Calculated properties

## F4 Mg1 N4 Sc4 Zn1 in F-43m, no. 216
AM05 results
remark: doubtful: it includes the strain energy of another functional's geometry
energy relative to the composition-weighted average of MgSc2N2F2 and ZnSc2N2F2 in their F-43m forms: -62.65 meV per atom